Computed values

| crystal | symmetry | system | method | e²qQ/h of ²⁷Al [MHz] | site spin magnetisation (Voronoi-cell integration) [electrons] |
|---|---|---|---|---|---|
| wurtzite aluminum nitride | P6$_3$mc | Hf substitutional on Al neighboring an Al-site vacancy, charge 0, spin 1, about Cs symmetry, nucleus: Al with 4 N at 1.87 to 1.89 Å, 1.87 Å from the atom with the most spin, mean of 2 alike, the higher in isotropic coupling's size of 2 such | r2SCAN on HSE06 geometries | 2.80 | -0.002 |